Ba$_{2}$SbVO$_{6}$ (space group #139) by r²SCAN → maximum spin magnetic moment on a single atom 1.830 μB
CdI2-type MgBr2 (space group P-3m1), -1% biaxial strain in the (0001) plane by PET-OMat-S+D3(BJ) (machine-learned potential) → V/N 25.9 Å³/atom